Task: estimate the r²SCAN+rVV10 result for tricarbonyl(2,3-dimethylbutadiene)ruthenium adsorbed on bare Ru(0001) (1.01 nm² cell).
Answer: shortest carbon–ruthenium distance, from the molecule to the surface 2.13 Å, shortest oxygen–ruthenium distance, from the molecule to the surface 2.13 Å, maximum fractional increase in the molecule's C-O bond length upon adsorption 9 % and net QTAIM (Bader) charge of the adsorbed species -1.48 e